First-principles data

| crystal | symmetry | case | functional | remark | result |
|---|---|---|---|---|---|
| aqueous Ga-P scission with OH⁻ as the etching species (Ga(OH)2(H2O)-PH2 cluster for GaP) | - | no further explicit waters, etchant at 1 mol/L, hydrolysis | LC-ωPBE-D3(BJ)/SMD//B3LYP-D4 | this method missed its lab check; includes the metal's uptake of water; the metal may hold too few waters; with so few waters the separated reactants lie too high, so the etchant seems too reactive | G_rel of the reactant complex (RC) at 25 °C, with the infinitely separated reactants set to zero -93.4 kJ mol⁻¹; Gibbs energy at 25 °C of the activated complex (forming Ga···O, breaking Ga···P, transfer of H) minus that of the isolated reactants 7.4 kJ mol⁻¹; ΔG of the product complex vs. separated reactants (25 °C) -105.1 kJ mol⁻¹ |
| H-transfer step from adsorbed CHCHCHC(CH)CHC to the Ru(0001) surface, CHCHCHC(CH)CHC* → CCHCHC(CH)CHC* + H* | - | - | harmonic transition-state theory on r2SCAN+rVV10//rev-vdW-DF2 | the same calculation in rev-vdW-DF2 missed its lab check on barriers | base-10 logarithm of the forward reaction rate constant in s⁻¹ at 200 °C 11.5; base-10 logarithm of the forward reaction rate constant in s⁻¹ at 300 °C 11.8; base-10 logarithm of the forward reaction rate constant in s⁻¹ at 400 °C 12.1; lg(k_rev/s⁻¹) at 300 °C, site-normalised, unit coverages 7.8 |
| dissociation of adsorbed Ti(CH2)Cl3 into adsorbed TiCl3 and CH2 on the Si-terminated C54 TiSi2(111) surface | - | - | harmonic transition-state theory on r2SCAN+rVV10//rev-vdW-DF2 | the same calculation in rev-vdW-DF2 missed its lab check on barriers | base-10 logarithm of the forward reaction rate constant in s⁻¹ at 200 °C 9.6; base-10 logarithm of the forward reaction rate constant in s⁻¹ at 300 °C 10.1; base-10 logarithm of the forward reaction rate constant in s⁻¹ at 400 °C 10.5; lg(k_rev/s⁻¹) at 300 °C, site-normalised, unit coverages 9.6 |
| gas-phase reaction VI4 + H2O → VI3(OH) + HI | - | - | transition-state theory on CCSD(T)//PBE0-D3(BJ) | not checked against measurements; the program warned about an electronic state; the barrier from the reactants' complex may be much higher | log10 of the pseudo-first-order rate constant in s⁻¹ at 100 Pa of co-reactant and 200 °C -2.1; log10 of the pseudo-first-order rate constant in s⁻¹ at 100 Pa of co-reactant and 300 °C -1.2; log10 of the pseudo-first-order rate constant in s⁻¹ at 100 Pa of co-reactant and 400 °C -0.5 |
| amorphous In-Ga-Zn oxide (In:Ga:Zn = 5:1:3) | - | Zn atom (bonded to 3 O; 2.64 Å from the defect) at interstitial H (charge -1; as a hydroxyl; nearest metals Zn at 2.3 Å, Zn at 2.6 Å, Zn at 2.6 Å, In at 2.7 Å and Ga at 3.0 Å) | r2SCAN meta-GGA | not checked against measurements; a learned potential made the glass; it may ionize in a larger cell; metals trap two of the electrons, and in HSE06 such forms are almost never as stable as charge +1; without the cell's charged background, about 0.2 eV higher per unit of positive charge; with the core hole its sign may differ | initial-state chemical shift of the Zn 1s binding energy from its mean in the defect-free film 0.81 eV; defect-induced initial-state shift in the Zn 1s binding energy of the same atom -0.15 eV |
| quartz (silicon dioxide) | P3221, trigonal | Al at the Si position adjacent to As at the Si position (Al_Si–As_Si), charge -1, spin 1/2, about C1 symmetry, nucleus: O with 1 Si at 1.61 Å and 1 As at 1.84 Å, 1.84 Å from the atom with the most spin | DD-PBE0 on HSE06 geometries | this charge is never the stable one | isotropic ¹⁷O hyperfine constant A_iso -146 MHz; ¹⁷O dipolar hyperfine coupling T (A∥ = a_iso + 2T) -37.6 MHz; ¹⁷O quadrupole coupling constant -5.96 MHz; net spin within the atom's Voronoi cell 0.217 electrons |
| CH3C(CH)OH adsorbate on Si-terminated RhSi(011) with the MnP structure (lattice axes b < a < c) | - | - | rev-vdW-DF2 | - | net QTAIM charge on the adsorbate -0.68 e; ΔWF on adsorption, 1.58 nm² per adsorbate -0.16 eV; highest harmonic wavenumber of the adsorbate 3127 1/cm |
| gas-phase EI fragmentation CHFCl2 + e⁻ → [CFCl2]⁺ + H + 2e⁻ | - | - | B2GP-PLYP-D3(BJ)//ωB97X-D3(BJ) | this method's mean absolute error is over its lab check's limit | thermodynamic energy threshold E_thr at 0 K 12.21 eV |
| amorphous indium gallium zinc oxide with an atomic ratio of In:Ga:Zn = 5:1:6 | - | O atom (neighbours Zn at 1.93 Å (which has 4 O), Zn at 1.95 Å (3 O), In at 2.06 Å (4 O); 3.0 Å from the defect) at an O vacancy holding one H (charge -1; as H on metal; the missing O was bonded to 1 In, 1 Ga and 1 Zn; nearest metals Ga at 1.8 Å, Zn at 2.1 Å, In at 2.7 Å, In at 3.0 Å and Zn at 3.0 Å) | HSE06 ΔSCF on r2SCAN geometries | not checked against measurements; a learned potential made the glass; it may ionize in a larger cell; metals trap two of the electrons, and in HSE06 such forms are almost never as stable as charge +1; includes a lasting rearrangement of the glass; without the cell's charged background, about 0.2 eV higher per unit of positive charge | ΔE_B(O 1s) with respect to the pristine-film O average 0.15 eV |
| TiO2:Mg,W (rutile, 1 Mg_Ti + 1 W_Ti in 8 f.u.) | - | lowest-energy configuration found, zero stress, space group P1 | DD-PBE0 on r2SCAN+rVV10 geometries | not checked against measurements | calculated bandgap 3.27 eV |
| gaseous Mo(EtCp)2 | - | name: bis(ethylcyclopentadienyl)molybdenum | ωB97X-D3(BJ) | - | length of the shortest bond between central Mo and ligand C 2.237 Å; longest Mo–C distance from the central atom to a ligand 2.354 Å; EtCp-Mo-EtCp angle 176 degrees |
| gas-phase oxidative addition Mo(CH2CHCH2)Cp(CO) + CH3CH2I → Mo(CH2CHCH2)(C2H5)CpI(CO) | - | - | ωB97X-D3(BJ) | - | atomic charge of Mo in the first reactant from Hirshfeld population analysis 0.43 e; bond distance d(C–I) (reactant 2, reacting bond) 2.13 Å; Mayer bond index for the C-I bond that reacts in the second reactant 1.03; Hirshfeld partial charge on C at the reaction site of the second reactant -0.08 e |
| amorphous indium gallium zinc oxide with an atomic ratio of In:Ga:Zn = 1:3:2 | - | Ga atom (bonded to 5 O; 2.76 Å from the defect) at interstitial H (charge +1; as a hydroxyl; nearest metals Zn at 2.4 Å, Zn at 2.5 Å, Ga at 2.6 Å, Zn at 2.7 Å and In at 2.7 Å) | r2SCAN meta-GGA | not checked against measurements; a learned potential made the glass; without the cell's charged background, about 0.2 eV higher per unit of positive charge; with the core hole its sign may differ | initial-state chemical shift of the Ga 1s binding energy from its mean in the defect-free film 0.45 eV; defect-induced initial-state shift in the Ga 1s binding energy of the same atom 0.11 eV |
| monoclinic (P21/c) HfO2 with Sn on 6.25% of the cation sites and uncompensated vacancies on 3.12% of the O sites | - | stress-free, one quasi-random Hf30Sn2O62 cell | HSE06 hybrid DFT | not checked against measurements | one third of the trace of the static dielectric tensor at fixed strain 18.0; mean high-frequency relative permittivity 4.44; lowest principal low-frequency permittivity at constant strain, electronic plus ionic 15.7; second-largest principal static permittivity at constant strain 18.3; largest principal static dielectric constant at fixed strain 19.9 |
| low-density amorphous InGaZnO4 (5.24 g/cm³) | - | O atom (bonded to 1 In, 2 Ga and 1 Zn; 3.44 Å from the defect) at an O vacancy (charge 0; the missing O was bonded to 2 In and 1 Zn; nearest metals In at 1.6 Å, In at 1.7 Å, Zn at 2.2 Å, Ga at 3.2 Å and Zn at 3.3 Å) | HSE06 on r2SCAN geometries | such values missed their lab check; a learned potential made the glass | ¹⁷O quadrupole coupling constant (C_Q) 4.21 MHz |
| gas-phase reaction Ru(acac)3 → Ru(acac)2(CH3) + CH3C(O)CHCO | - | acac: acetylacetonate | transition-state theory on r2SCAN-D4//ωB97M-V with Lindemann falloff | the same calculation in ωB97M-V missed its lab check on main-group rates; the saddle lies below the separated products; a bond opens before this saddle, over an unknown barrier | log k upper limit (base 10, k in s⁻¹) at 300 °C and 100 Pa N2 -5.6 |
| the Σ43 (335)[1-10] symmetric tilt grain boundary in fcc Rh | - | - | r2SCAN meta-GGA | this method missed its lab check; a lower structure may exist | excess energy of the grain boundary per unit area 1.221 J/m^2; V_exc per unit area 0.20 Å |
| tetragonal (P42/nmc) ZrO2 with Al on 3.12% of the cation sites, Ga on 3.12% of the cation sites and compensating vacancies on 1.56% of the O sites | - | stress-free, one quasi-random Zr30AlGaO63 cell | r2SCAN+rVV10 | - | mass density 5.981 g/cm3; effective IR-active phonon frequency 224 1/cm |
| the reaction SiClF* → SiCl* + F* on Si-terminated tetragonal MoSi2(112) | - | - | harmonic transition-state theory on r2SCAN+rVV10//rev-vdW-DF2 | the same calculation in rev-vdW-DF2 missed its lab check on barriers; the surface itself rearranges; the saddle has no imaginary mode on a rigid slab | lg(k_rev/s⁻¹) at 300 °C, site-normalised, unit coverages 3.5 |
| SiI4 adsorbed on Si-terminated ZrSi2(021) (axes c < a < b) | - | - | r2SCAN+rVV10//rev-vdW-DF2 | the same calculation in rev-vdW-DF2 missed its lab check on binding energies; some starts fell apart, so it may be short-lived | harmonic-oscillator adsorption free energy at 10 Pa, 200 °C -0.17 eV; harmonic-oscillator adsorption free energy at 10 Pa, 300 °C 0.09 eV; harmonic-oscillator adsorption free energy at 10 Pa, 400 °C 0.35 eV |
| H2O adsorbed on bare CoSi2(111), ending in a Si-Co-Si trilayer | - | coverage 0.91 per nm², intact | vdW-DF2 | not checked against measurements | ΔE_ads (negative means binding) -0.16 eV |
| indium(III) nitride | P63mc, hexagonal | inversion boundary (IDB* model) with (10-10) boundary plane | r2SCAN meta-GGA | - | expansion normal to the fault plane 0.058 Å |
| hydrogen interstitial (H_i) in amorphous Ga2O3 | - | 180-atom model no. 6, E_F = E_CBM, chemical potential from ½H2 | HSE06 hybrid DFT | a learned potential made the glass; not checked against measurements | E_f at the most stable site (q = +1) -0.53 eV; minimum E_form over sites (q = -1, non-hydride structures omitted at q = -1) 0.27 eV |
| SF6 adsorbate on a hydroxylated α-Al2O3(0001) surface with a bridging OH coverage of 15.3 per nm² | - | non-dissociative adsorption, θ = 0.73 nm⁻² | r2SCAN+rVV10 | - | surface deformation energy 0.00 eV; E(adsorbate in adsorbed geometry) − E(relaxed free adsorbate) 0.00 eV; interaction energy of adsorbate and substrate frozen in their adsorbed geometries -0.27 eV; nonlocal correlation contribution to the adsorption energy (dispersion) -0.20 eV |